{"formula": "SnSiGe4C2", "sg": "Pm", "xc": "DFT-PBEsol", "remark": "doubtful: the cell and its end members may not have kept one structure", "E_mix (ref. SnSi5C2 and SnGe5C2, both Pmm2) [meV per atom]": 0.139}
{"formula": "SnSi3Ge2C2", "sg": "Pm", "xc": "DFT-PBEsol", "remark": "doubtful: the cell and its end members may not have kept one structure", "E_mix (ref. SnSi5C2 and SnGe5C2, both Pmm2) [meV per atom]": 29.06}